F-43m ScNiBi(100) on P-3m1 Mg3Sb2(10-11) | r2SCAN+rVV10 | work of separation: 1.34 J/m² | shortest distance across: 2.40 Å | interface dipole: 0.624 eV
NaF(100) [Fm-3m] grown on CaTe(100) [Fm-3m], fit 2 | r2SCAN+rVV10 | work of separation: 0.336 J/m² | shortest distance across: 2.43 Å | interface dipole: -1.99 eV
CdTe(100) [F-43m] grown on CuAlO2(01-12) [R-3m] | r2SCAN+rVV10 | work of separation: 0.422 J/m² | shortest distance across: 2.40 Å | interface dipole: 0.438 eV
ZnSnAs2(110) [I-42d] grown on Li2Se(110) [Fm-3m] | r2SCAN+rVV10 | work of separation: 1.01 J/m² | shortest distance across: 2.56 Å | interface dipole: 1.02 eV
P-3m1 HfS2(0001) on P42/mmc PtS(110), fit 2 | r2SCAN+rVV10 | work of separation: 0.440 J/m² | shortest distance across: 2.41 Å | interface dipole: -0.771 eV